Palladium on the zirconium site (Pd<sub>Zr</sub>) in m-zirconia (N↑ − N↓ equivalent to 0 μB at q = 0 and 1 μB at q = -1) was studied in DD-r2SCAN (remark: such values missed their lab check), where its vertical luminescence energy for conduction-band electron capture, initial defect charge 0 equals 2.20 eV and its vertical photoionization energy for electron emission from charge state -1 equals 4.69 eV.